First-principles data

Q: What does PBEsol give for Cu4In2SnBi (Pmm2, orthorhombic)?
A: The longitudinal wave velocity of the polycrystalline aggregate is 3.881 km/s, the transverse elastic wave velocity in the polycrystal is 1.997 km/s and the elastic Debye temperature θ_D is 250.7 K.

Task: estimate the PET-OMat-S (machine-learned potential) result for LaScP (I4/mmm, tetragonal).
Answer: cell volume per atom 23.4 Å3/atom

Q: What does HLE17 give for K2NaMnCl6 (I4/m, tetragonal)?
A: The maximum spin magnetic moment on a single atom is 4.029 μ_B.

Task: estimate the r²SCAN+SOC result for the (110) surface of AgCuAu2Sn2 (Cmme) (5.3 Å film) (remark: doubtful: it includes the strain energy of another functional's geometry).
Answer: γ_surf 0.63 J/m^2

Q: What does MS-B86bl give for Mg_Hf^0 in Mg2HfO4 (I41/amd, tetragonal) (calculated in a cell of 28 atoms)?
A: The total spin magnetic moment of the cell is 1.998 μ_B and the maximum spin magnetic moment on a single atom is 0.373 μ_B.

Q: What does LDA give for TiMo2S3Se3 (Cm, monoclinic)?
A: The D(E) averaged from about 0.4 eV below to about 0.4 eV above E_F is 0.388 states/eV per atom.

Q: What does r²SCAN+SOC give for iron monosilicide (Pm-3m, cubic)?
A: The D(E) averaged from about 0.4 eV below to about 0.4 eV above E_F is 0.493 states/eV per atom.

Task: estimate the r2SCAN result for Zr_Sc (4-fold site) in CaMgSc4O8 (R3m, rhombohedral) (1 out of 16) (remark: doubtful).
Answer: ΔE_sub 2.03 eV

Q: What does r2SCAN give for Zr2RuPt3Si4 (P-4m2, tetragonal)?
A: The D(E) averaged from about 0.4 eV below to about 0.4 eV above E_F is 0.317 states/eV per atom.

Q: What does HSEsol give for a (100)-oriented film of MnCo4Ni4 (film thickness ~11 Å, plane indexed on the ordered lattice, Pd replacing the outermost Ni atoms)?
A: The D(E) averaged from about 0.2 eV below to about 0.2 eV above E_F is 0.208 states/eV per atom, the spin polarization around the Fermi energy is 0.00 % and the maximum spin magnetic moment on a single atom is 4.023 μ_B.

Task: estimate the PBEsol result for V_Y^0 (14-fold site) in yttrium monoxide (R-3m, rhombohedral) (28-atom simulation cell, Y-rich chemical potentials).
Answer: E_form 2.93 eV

Task: estimate the HSE06 result for Cd3Zn2Te3Se2 (Cm).
Answer: cell volume per atom 30.0 Å3/atom

Task: estimate the PBEsol result for the (001) surface of PtNi2 (Cmcm) (9.2 Å film).
Answer: calculated band gap 0.00 eV

Q: What does HSE06 give for Fe_Si^0 in LaMnFeSi2 (I-4m2, tetragonal) (calculated in a cell of 25 atoms)?
A: The D(E) averaged from about 0.4 eV below to about 0.4 eV above E_F is 0.357 states/eV per atom, the spin polarization around the Fermi energy is -18.60 %, the total spin magnetic moment of the cell is 36.06 μ_B and the maximum spin magnetic moment on a single atom is 3.967 μ_B.

Q: What does WC give for a (11-20)-oriented surface of RbLaS2 (R-3m, rhombohedral) (film thickness 6.4 Å)?
A: The γ_surf is 0.77 J/m^2.

Task: estimate the sX-LDA result for RbSnCl2I (P-1, triclinic).
Answer: calculated E_g (direct) 2.454 eV